Simulation summary

| crystal | space group | system | theory | shortest interatomic distance to Te at the core in charge state +1 [Å] | net atomic charge of Te at the dislocation core from Löwdin population analysis, charge state +1 [e] | core-centre distance of the minimum-energy site, charge +1 [Å] | ΔV/V (Voronoi) of its most favorable site in the clean core (q = +1) [%] |
|---|---|---|---|---|---|---|---|
| gallium arsenide | F-43m | substitutional Te on the As site at the As-core vacancy-type Frank partial, Burgers vector b = 1/3⟨111⟩, dislocation line ∥ ⟨110⟩, stacking fault plane (111), most stable core found, defect spacing along the line 16.0 Å | r2SCAN | 2.62 | 0.19 | 1.0 | 13.4 |